Simulation summary

DFT-HSE06 predicts that N_O in AuFe₃O (Cmcm, #63) (sublattice concentration 1/6) has a mean density of states in a window of roughly ±0.4 eV centred on E_F of 0.234 states/eV per atom, a spin polarization ratio near the Fermi energy of -23.46 %, a total magnetic moment per cell of 62.09 Bohr magnetons and a highest spin magnetic moment among all atomic sites of 3.473 Bohr magnetons. DFT-PBEsol predicts that Zn₄Pt₈SiGe₃ (Cm, #8) has a mean density of states in a window of roughly ±0.4 eV centred on E_F of 0.339 states/eV per atom and a ΔH_mix relative to Pt₂ZnSi (P21/m) and Pt₂ZnGe (P21/m) of 1.527 meV atom⁻¹. TM gives Sb₄Se₃ (C2/m, #12) a mean density of states in a window of roughly ±0.4 eV centred on E_F of 0.131 states/eV per atom. DFT-HSE06 predicts that Cu₇Pt₅ (Cmmm, #65) has a mean density of states in a window of roughly ±0.4 eV centred on E_F of 0.448 states/eV per atom. r2SCAN+SOC predicts that Ag₃Au (C2/m, #12) has a mean density of states in a window of roughly ±0.4 eV centred on E_F of 0.259 states/eV per atom. DFT-HSE06 gives Bi substituting for Nb (next to 5 Au and 9 Nb) in Nb3Au2 (I4/mmm) (1 in 15) a mean density of states in a window of roughly ±0.4 eV centred on E_F of 0.492 states/eV per atom. DFT-PBEsol predicts that Ge_Ru⁰ in Ru₃WGe₄ (R3, #146) (32-atom supercell) has a mean density of states in a window of roughly ±0.4 eV centred on E_F of 0.575 states/eV per atom. r2SCAN+D3(BJ)-ATM predicts that Na_Ti (7-fold site) in Ti₅Se₄ (I4/m, #87) (20% Na doping) has a mean density of states in a window of roughly ±0.4 eV centred on E_F of 0.755 states/eV per atom. r2SCAN+rVV10 predicts that Mn_Zr in Co₇Zr₄Ge₆ (Im3̄m, #229) (12.5% Mn doping) (remark: doubtful: the cells may be in different spin or electronic states, so their differences needn't come from the stated change) has a mean density of states in a window of roughly ±0.4 eV centred on E_F of 0.453 states/eV per atom and a total magnetic moment per cell of 16.96 Bohr magnetons. DFT-r2SCAN predicts that V_Ag⁰ in Ag₂Pd₉Pt (P4/mmm, #123) (24-atom supercell) has a mean density of states in a window of roughly ±0.4 eV centred on E_F of 1.325 states/eV per atom. DFT-r2SCAN gives Bᵢ⁰ in Al₂CuNi₂Ti (Amm2, #38) (24-atom supercell) a mean density of states in a window of roughly ±0.4 eV centred on E_F of 0.608 states/eV per atom. vdW-DF-C09 gives fluorite-type platinum dialuminide a mean density of states in a window of roughly ±0.4 eV centred on E_F of 0.385 states/eV per atom. DFT-r2SCAN gives W₅NbTa₂ (P2/m, #10) a mean density of states in a window of roughly ±0.4 eV centred on E_F of 0.562 states/eV per atom. r2SCAN+rVV10 gives P_N (site 3 of 3) in W₅Nb₂C₂N₅ (P6̄m2, #187) (20% P doping) a mean density of states in a window of roughly ±0.4 eV centred on E_F of 0.309 states/eV per atom. DFT-r2SCAN gives V_Sc⁰ (next to 3 Pd, 4 Pt and 1 Rh) in PdPt₂RhSc₄ (R3̄m, #166) (32-atom supercell) a mean density of states in a window of roughly ±0.4 eV centred on E_F of 0.539 states/eV per atom. DFT-HSE06 gives FeZrScSiGe (Cm, #8) a mean density of states in a window of roughly ±0.4 eV centred on E_F of 0.436 states/eV per atom and a ΔH_mix relative to ScZrFeGe₂ (C2/m) and ScZrFeSi₂ (C2/m) of 0.096 meV atom⁻¹. GAM predicts that In_Mg in AgMgCa₄ (P4/mmm, #123) (11.1% In doping) has a mean density of states in a window of roughly ±0.4 eV centred on E_F of 0.884 states/eV per atom. DFT-HSE06 gives Hf substituting for Y (14-fold site) in Y6PtIn2 (P-62m) (1 in 18) a mean density of states in a window of roughly ±0.4 eV centred on E_F of 0.942 states/eV per atom. r2SCAN-L gives Ru substituting for Ag in alpha′-Ag3In (Pm-3m) (1 in 24) a mean density of states in a window of roughly ±0.4 eV centred on E_F of 0.379 states/eV per atom. BEEF-vdW predicts that a neutral Cu-on-Al antisite in Rh2CuAl (P4/mmm) (32-atom cell) has a mean density of states in a window of roughly ±0.4 eV centred on E_F of 0.910 states/eV per atom. DFT-PBEsol gives PdRhSc₂ (P4/mmm, #123) a mean density of states in a window of roughly ±0.4 eV centred on E_F of 0.616 states/eV per atom. DFT-r2SCAN gives Al_Ge in Co₃Ti₂Ge (P6₃/mmc, #194) (sublattice concentration 1/6) a mean density of states in a window of roughly ±0.4 eV centred on E_F of 1.048 states/eV per atom. GFN1-xTB (tight binding) predicts that P_C (site 1 of 3) in SnSi₅C₃Ge₃ (Pmm2, #25) (sublattice concentration 1/12) has a mean density of states in a window of roughly ±0.4 eV centred on E_F of 0.097 states/eV per atom. r2SCAN+rVV10+SOC gives Cs2Mo3As3 (P-6m2) a mean density of states in a window of roughly ±0.4 eV centred on E_F of 0.510 states/eV per atom.